Calculated properties

| Crystal | Space group | System | Theory | Remark | Result | measured |
|---|---|---|---|---|---|---|
| TaNbCN | P3m1 | (11-20) surface, 7.5 Å film | DFT-PBE | - | mean NN distance 2.138 Å; film thickness measured between the outermost atomic centers 5.811 Å; shortest interatomic contact 2.013 Å | - |
| tetragonal ZrO₂ | - | (100) surface plane, thickness t = 3.6 Å | HSE06@PBE | - | calculated E_g (direct) 5.487 eV | ZrO2 (tetragonal, P42/nmc): smallest direct gap = 5.87 eV (film, nanostructure, 5 nm layers in Al2O3 nanolaminate, Al2O3 absorption subtracted, optical transmission and reflection) |
| Li₂Sn₅ | P4/mbm | point defect In_Li, 1 in every 8 substituted | DFT-PBEsol | - | cell parameter a 10.31 Å; length of lattice vector c 3.093 Å; mean distance between the dopant and its 12 nearest neighbours 3.197 Å; change in average atomic volume 2.290 % | - |
| R-phase BiFeO₃ | - | - | DFT-r2SCAN | not the ground state | calculated band gap 0.2 eV | - |
| NiPdMn₂ | I4/mmm | - | DFT-PBEsol | not the ground state | atomic volume 13 Å³/atom | - |
| TaWN2 | Imm2 | (100) surface, 5.8 Å film | DFT-PBE | - | γ_surf 2.3 J m⁻² | - |
| Si₃N₄ | - | thin film exposing the (0001) face, thickness ~7 Å, Sb replacing the outermost N atoms | DFT (LDA) | - | ionization potential (IP) 5.4 eV | - |
| Zr₂VCoH₆ | Amm2 | (010) surface plane, thickness t = 3.6 Å | DFT-PBE | - | film thickness measured between the outermost atomic centers 2.404 Å; shortest interatomic contact 1.612 Å | - |
| ordered Zr₀.₅Ti₀.₅N | P-6m2 | (11-20) surface plane, thickness t = 9.1 Å | DFT-PBEsol | - | electron work function 3.6 eV | - |
| GaTaO4 | I41/amd | (110) surface, 9.1 Å film | DFT-PBEsol | - | mean NN distance 1.866 Å; film thickness measured between the outermost atomic centers 8.798 Å; shortest interatomic contact 1.798 Å | - |
| CuGa2SiN4 | P-6m2 | - | PET-OMAD-S (machine-learned potential) | - | G_VRH 67.91 GPa; Young's modulus E in the Hill approximation 183.8 GPa; elastic stiffness constant C11 352.4 GPa; elastic stiffness constant C12 243.4 GPa; elastic stiffness constant C13 111.9 GPa; elastic stiffness constant C33 288.2 GPa | - |
| PbMg₂IBr₅ | Pm | - | PBEsol+D3(BJ) | doubtful | electron effective mass 1.11 m₀ | - |